{"compound": "CsMgI3", "space_group": "P63/mmc", "system": "electrons", "method": "HSE06+SOC", "(S²σ/τ)_max at T = 300 K [×10¹⁰ W/(m K² s)]": 5.3, "(S²σ/τ)_max at T = 600 K [×10¹⁰ W/(m K² s)]": 15, "(S²σ/τ)_max at T = 900 K [×10¹⁰ W/(m K² s)]": 25}
{"compound": "CdCN3H6I3", "space_group": "Cc", "system": "electron carriers", "method": "r2SCAN+SOC", "(S²σ/τ)_max at T = 300 K [×10¹⁰ W/(m K² s)]": 5.2, "(S²σ/τ)_max at T = 600 K [×10¹⁰ W/(m K² s)]": 14, "(S²σ/τ)_max at T = 900 K [×10¹⁰ W/(m K² s)]": 22}
{"compound": "Cd2V2O7", "space_group": "C2/m", "system": "holes", "method": "HSE06+SOC", "(S²σ/τ)_max at T = 300 K [×10¹⁰ W/(m K² s)]": 13, "(S²σ/τ)_max at T = 600 K [×10¹⁰ W/(m K² s)]": 30, "(S²σ/τ)_max at T = 900 K [×10¹⁰ W/(m K² s)]": 36}
{"compound": "rock-salt praseodymium(III) nitride", "system": "electron carriers", "method": "HSE06", "(S²σ/τ)_max at T = 300 K [×10¹⁰ W/(m K² s)]": 8.3, "(S²σ/τ)_max at T = 600 K [×10¹⁰ W/(m K² s)]": 22, "(S²σ/τ)_max at T = 900 K [×10¹⁰ W/(m K² s)]": 40}
{"compound": "Bi3AsS6", "space_group": "Cmc2_1", "system": "electron carriers", "method": "r2SCAN+SOC", "remark": "The undoped crystal's own electrons and holes change the coefficient by 10 μV/K or more up to 10¹⁸ per cm³ at 900 K, and the second set's often at heavier doping and lower temperature too. Those values hang on the gap, and on giving electrons and holes the same relaxation time. r2SCAN usually makes a gap too narrow. HSE06 gives these bands a gap of 1.38 eV", "(S²σ/τ)_max at T = 300 K [×10¹⁰ W/(m K² s)]": 13, "(S²σ/τ)_max at T = 600 K [×10¹⁰ W/(m K² s)]": 17, "(S²σ/τ)_max at T = 900 K [×10¹⁰ W/(m K² s)]": 18}
{"compound": "cristobalite-like boron orthophosphate", "system": "electron carriers", "method": "r2SCAN+SOC", "(S²σ/τ)_max at T = 300 K [×10¹⁰ W/(m K² s)]": 3.1, "(S²σ/τ)_max at T = 600 K [×10¹⁰ W/(m K² s)]": 8.6, "(S²σ/τ)_max at T = 900 K [×10¹⁰ W/(m K² s)]": 15}
{"compound": "Ag2BeSiTe4", "space_group": "I-4", "system": "electron carriers", "method": "HSE06+SOC", "max. power factor/τ (Seebeck magnitude ≥ 100 μV/K, T = 600 K) [×10¹⁰ W/(m K² s)]": 16}
{"compound": "BaCu2SnSeS3", "space_group": "P1", "system": "electron carriers", "method": "r2SCAN+SOC", "(S²σ/τ)_max at T = 300 K [×10¹⁰ W/(m K² s)]": 2.3, "(S²σ/τ)_max at T = 600 K [×10¹⁰ W/(m K² s)]": 6.1, "(S²σ/τ)_max at T = 900 K [×10¹⁰ W/(m K² s)]": 11}
{"compound": "antiperovskite Y3InC", "system": "electron carriers", "method": "HSE06+SOC", "(S²σ/τ)_max at T = 300 K [×10¹⁰ W/(m K² s)]": 3.5, "(S²σ/τ)_max at T = 600 K [×10¹⁰ W/(m K² s)]": 12, "(S²σ/τ)_max at T = 900 K [×10¹⁰ W/(m K² s)]": 24}
{"compound": "indium metaphosphate", "space_group": "Cc", "system": "hole transport", "method": "r2SCAN+SOC", "remark": "The holes are so heavy that they may hop rather than move in bands, which the calculation assumes", "(S²σ/τ)_max at T = 300 K [×10¹⁰ W/(m K² s)]": 4.8, "(S²σ/τ)_max at T = 600 K [×10¹⁰ W/(m K² s)]": 5.4, "(S²σ/τ)_max at T = 900 K [×10¹⁰ W/(m K² s)]": 5.4}
{"compound": "thenardite (Na2SO4)", "space_group": "Fddd", "system": "electrons", "method": "r2SCAN+SOC", "(S²σ/τ)_max at T = 300 K [×10¹⁰ W/(m K² s)]": 3.0, "(S²σ/τ)_max at T = 600 K [×10¹⁰ W/(m K² s)]": 8.5, "(S²σ/τ)_max at T = 900 K [×10¹⁰ W/(m K² s)]": 15}
{"compound": "PtIn6Si2O9", "space_group": "Fm-3m", "system": "electron carriers", "method": "r2SCAN+SOC", "(S²σ/τ)_max at T = 300 K [×10¹⁰ W/(m K² s)]": 8.0, "(S²σ/τ)_max at T = 600 K [×10¹⁰ W/(m K² s)]": 22, "(S²σ/τ)_max at T = 900 K [×10¹⁰ W/(m K² s)]": 37}
{"compound": "Li2TaNbO6", "space_group": "R3", "system": "hole transport", "method": "HSE06+SOC", "(S²σ/τ)_max at T = 300 K [×10¹⁰ W/(m K² s)]": 19, "(S²σ/τ)_max at T = 600 K [×10¹⁰ W/(m K² s)]": 35, "(S²σ/τ)_max at T = 900 K [×10¹⁰ W/(m K² s)]": 40}
{"compound": "K2Cd(SeO3)2", "space_group": "R-3m", "system": "electron carriers", "method": "HSE06+SOC", "max. power factor/τ (Seebeck magnitude ≥ 100 μV/K, T = 300 K) [×10¹⁰ W/(m K² s)]": 3.5}
{"compound": "AgSbTeO6", "space_group": "P-31c", "system": "hole transport", "method": "HSE06+SOC", "(S²σ/τ)_max at T = 300 K [×10¹⁰ W/(m K² s)]": 49, "(S²σ/τ)_max at T = 600 K [×10¹⁰ W/(m K² s)]": 60, "(S²σ/τ)_max at T = 900 K [×10¹⁰ W/(m K² s)]": 60}
{"compound": "Cd2SnGeAs4", "space_group": "I-4", "system": "hole transport", "method": "HSE06+SOC", "(S²σ/τ)_max at T = 300 K [×10¹⁰ W/(m K² s)]": 6.9, "(S²σ/τ)_max at T = 600 K [×10¹⁰ W/(m K² s)]": 25, "(S²σ/τ)_max at T = 900 K [×10¹⁰ W/(m K² s)]": 47}
{"compound": "hexagonal GeSb2Te4", "space_group": "R-3m", "system": "electrons", "method": "r2SCAN+SOC", "remark": "The undoped crystal's own electrons and holes change the coefficient by 10 μV/K or more up to 10¹⁸ per cm³ at 300 K, up to 10¹⁹ at 600 K and up to 10²⁰ at 900 K, and the second set's often at heavier doping and lower temperature too. Those values, of which some even have their sign reversed, hang on the gap, and on giving electrons and holes the same relaxation time. r2SCAN usually makes a gap too narrow. HSE06 gives these bands a gap of 0.21 eV", "max. power factor/τ (Seebeck magnitude ≥ 100 μV/K, T = 300 K) [×10¹⁰ W/(m K² s)]": 4.3}
{"compound": "cubic rubidium magnesium trifluoride", "system": "hole transport", "method": "HSE06+SOC", "(S²σ/τ)_max at T = 300 K [×10¹⁰ W/(m K² s)]": 32, "(S²σ/τ)_max at T = 600 K [×10¹⁰ W/(m K² s)]": 51, "(S²σ/τ)_max at T = 900 K [×10¹⁰ W/(m K² s)]": 57}
{"compound": "InGeTe3", "space_group": "P-31m", "system": "holes", "method": "HSE06+SOC", "max. power factor/τ (Seebeck magnitude ≥ 100 μV/K, T = 300 K) [×10¹⁰ W/(m K² s)]": 4.2}
{"compound": "wolframite-type scandium orthotantalate", "system": "hole transport", "method": "r2SCAN+SOC", "(S²σ/τ)_max at T = 300 K [×10¹⁰ W/(m K² s)]": 21, "(S²σ/τ)_max at T = 600 K [×10¹⁰ W/(m K² s)]": 38, "(S²σ/τ)_max at T = 900 K [×10¹⁰ W/(m K² s)]": 43}
{"compound": "weberite-type La3TaO7", "system": "electron carriers", "method": "HSE06+SOC", "(S²σ/τ)_max at T = 300 K [×10¹⁰ W/(m K² s)]": 17, "(S²σ/τ)_max at T = 600 K [×10¹⁰ W/(m K² s)]": 26, "(S²σ/τ)_max at T = 900 K [×10¹⁰ W/(m K² s)]": 32}
{"compound": "Sr5Bi2O2", "space_group": "P4/mmm", "system": "electron carriers", "method": "HSE06+SOC", "(S²σ/τ)_max at T = 300 K [×10¹⁰ W/(m K² s)]": 3.5, "(S²σ/τ)_max at T = 600 K [×10¹⁰ W/(m K² s)]": 8.4, "(S²σ/τ)_max at T = 900 K [×10¹⁰ W/(m K² s)]": 14}
{"compound": "PtSnSe", "space_group": "Pca2_1", "system": "electron carriers", "method": "r2SCAN+SOC", "remark": "The undoped crystal's own electrons and holes change the coefficient by 10 μV/K or more up to 10¹⁸ per cm³ at 600 K and up to 10¹⁹ at 900 K, and the second set's often at heavier doping and lower temperature too. Those values hang on the gap, and on giving electrons and holes the same relaxation time. r2SCAN usually makes a gap too narrow. HSE06 gives these bands a gap of 0.67 eV", "max. power factor/τ (Seebeck magnitude ≥ 100 μV/K, T = 300 K) [×10¹⁰ W/(m K² s)]": 7.9, "max. power factor/τ (Seebeck magnitude ≥ 100 μV/K, T = 600 K) [×10¹⁰ W/(m K² s)]": 28}
{"compound": "CsGeTaS5", "space_group": "P-1", "system": "hole transport", "method": "HSE06+SOC", "(S²σ/τ)_max at T = 300 K [×10¹⁰ W/(m K² s)]": 9.6, "(S²σ/τ)_max at T = 600 K [×10¹⁰ W/(m K² s)]": 17, "(S²σ/τ)_max at T = 900 K [×10¹⁰ W/(m K² s)]": 22}